Calculated properties

Formula & Symmetry & System & Method & Remark & Solute-vacancy binding energy (positive if they attract) [eV] \\
\hline
Ti2CN & I4_1/amd & vacancy-assisted diffusion of substitutional hafnium on titanium sites, an ordered alloy & PBEsol on r2SCAN geometries & not checked against measurements & 0.15 \\
Nb4N3 & I4/mmm & Ga migration by the vacancy mechanism, on Nb's site, paired with a vacancy of Nb & r2SCAN & not checked against measurements & 0.30 \\
RuAl & Pm-3m & vacancy-assisted calcium migration, on Al's site, paired with a vacancy of Al & optB86b-vdW on r2SCAN geometries & not checked against measurements; the vacancy wasn't relaxed in its final electronic state; in the lowest pair an atom of Ru has filled the Al vacancy and left its own site empty & 0.65 \\
MoP & P-6m2 & Zn migration by the vacancy mechanism, on Mo's site, paired with a vacancy of Mo & PBEsol on r2SCAN geometries & not checked against measurements; a structure wasn't relaxed in its final electronic state & 0.22 \\
ScAl & Pm-3m & vacancy-assisted yttrium migration, starting from Y on Al's site and a vacancy of Al, whose lowest pair has Y moved to Sc's site & r2SCAN & not checked against measurements; the host rearranges differently round the pair and the lone vacancy & 0.65 \\
Ni2Si & Pnma & vacancy-assisted cadmium migration, on Ni's site, paired with a vacancy of Ni, axes b < a < c & r2SCAN & not checked against measurements & 0.37 \\
Ti3SiC2 & P63/mmc & Bi migration by the vacancy mechanism, on Si's site, paired with a vacancy of Si & RPBE on r2SCAN geometries & not checked against measurements & 0.11 \\
MoC & P-6m2 & Pd migration by the vacancy mechanism, on Mo's site, paired with a vacancy of Mo & r2SCAN & not checked against measurements & 0.78 \\
Ti2N & P4_2/mnm & vacancy-assisted indium migration, on Ti's site, paired with a vacancy of Ti & RPBE on r2SCAN geometries & not checked against measurements; the host rearranges differently round the pair and the lone vacancy & 1.08 \\
IrAl & Pm-3m & vacancy-assisted magnesium migration, on Ir's site, paired with a vacancy of Ir & PBEsol on r2SCAN geometries & not checked against measurements & 0.10 \\
Ni2Al3 & P-3m1 & vacancy-assisted hafnium migration, starting from Hf on Ni's site and a vacancy of Ni, whose lowest pair has Hf moved to Al's site & RPBE on r2SCAN geometries & not checked against measurements; may not be converged with the cell's size; the host rearranges differently round the pair and the lone vacancy & 1.56 \\
Ta2AlC & P6_3/mmc & vacancy-assisted iridium migration, on Al's site, paired with a vacancy of Al & optB86b-vdW on r2SCAN geometries & not checked against measurements & -0.04 \\
IrO2 & P4_2/mnm & vacancy-assisted beryllium migration, on Ir's site, paired with a vacancy of Ir & optB86b-vdW on r2SCAN geometries & not checked against measurements; a structure wasn't relaxed in its final electronic state & -0.01 \\
V2N & P-31m & vacancy-assisted palladium migration, on V's site, paired with a vacancy of V & optB86b-vdW on r2SCAN geometries & not checked against measurements & 0.46 \\
TiC & Fm-3m & Sn migration by the vacancy mechanism, on C's site, paired with a vacancy of C & r2SCAN & not checked against measurements & 0.09 \\
ZrC & Fm-3m & Sn migration by the vacancy mechanism, on Zr's site, paired with a vacancy of Zr & optB86b-vdW on r2SCAN geometries & not checked against measurements & 2.57 \\
Ru2Al3 & I4/mmm & vacancy-assisted molybdenum migration, on Al's site, paired with a vacancy of Al & r2SCAN & not checked against measurements & 0.23 \\
WC & P-6m2 & vacancy-assisted zinc migration, on W's site, paired with a vacancy of W & optB86b-vdW on r2SCAN geometries & not checked against measurements & 0.60 \\
NbAl3 & I4/mmm & vacancy-assisted magnesium migration, on Al's site, paired with a vacancy of Al & r2SCAN & not checked against measurements & -0.05 \\
HfN & Fm-3m & vacancy-assisted indium migration, on N's site, paired with a vacancy of N & r2SCAN & not checked against measurements & 0.32 \\
NbC & Fm-3m & vacancy-assisted tin migration, on C's site, paired with a vacancy of C & r2SCAN & not checked against measurements & -0.04 \\
TiSi2 & Fddd & vacancy-assisted beryllium migration, on Si's site, paired with a vacancy of Si, axes a < b < c & PBEsol on r2SCAN geometries & not checked against measurements & 0.01 \\
Ti5Si3 & P6_3/mcm & vacancy-assisted potassium migration, on Ti's site, paired with a vacancy of Ti & optB86b-vdW on r2SCAN geometries & not checked against measurements & 0.48 \\
ZrN & Fm-3m & vacancy-assisted yttrium migration, on Zr's site, paired with a vacancy of Zr & optB86b-vdW on r2SCAN geometries & not checked against measurements & 0.03 \\
Ta2C & P-3m1 & Be migration by the vacancy mechanism, on Ta's site, paired with a vacancy of Ta & RPBE on r2SCAN geometries & not checked against measurements & 1.01 \\
OsAl & Pm-3m & vacancy-assisted yttrium migration, on Al's site, paired with a vacancy of Al & r2SCAN & not checked against measurements; in the lowest pair an atom of Os has filled the Al vacancy and left its own site empty & 0.73 \\
Ti2AlN & P63/mmc & Ga migration by the vacancy mechanism, on Al's site, paired with a vacancy of Al & RPBE on r2SCAN geometries & not checked against measurements & 0.06 \\
RuTi & Pm-3m & vacancy-assisted yttrium migration, starting from Y on Ru's site and a vacancy of Ru, whose lowest pair has Y moved to Ti's site & PBEsol on r2SCAN geometries & not checked against measurements; a structure wasn't relaxed in its final electronic state; may not be converged with the cell's size; the host rearranges differently round the pair and the lone vacancy & 1.01 \\
CoSi2 & Fm-3m & vacancy-assisted scandium migration, starting from Sc on Co's site and a vacancy of Co, whose lowest pair has Sc moved to Si's site & RPBE on r2SCAN geometries & not checked against measurements; the host rearranges differently round the pair and the lone vacancy & 1.49 \\
TiB2 & P6/mmm & vacancy-assisted cadmium migration, on Ti's site, paired with a vacancy of Ti & optB86b-vdW on r2SCAN geometries & not checked against measurements; may not be converged with the cell's size & 0.09 \\
AuAl2 & Fm-3m & vacancy-assisted gallium migration, on Al's site, paired with a vacancy of Al & optB86b-vdW on r2SCAN geometries & not checked against measurements & 0.08 \\
ZrSi2 & Cmcm & vacancy-assisted iridium migration, on Zr's site, paired with a vacancy of Zr, axes c < a < b & RPBE on r2SCAN geometries & not checked against measurements & 0.22 \\